Simulation summary

formula  space group  method  atomic volume [Å³/atom]
Y<sub>5</sub>Ga<sub>2</sub>Sn<sub>2</sub>  Cmce  DFT-r2SCAN  26.9
Rb<sub>4</sub>LiZn<sub>3</sub>F<sub>12</sub>  Im-3m  DFT-r2SCAN  13.8
AgAu<sub>2</sub>Zn<sub>4</sub>  P2<sub>1</sub>/m  DFT-r2SCAN  15.9
Sc<sub>3</sub>Ru<sub>2</sub>Cd  P4/mmm  DFT-r2SCAN  18.2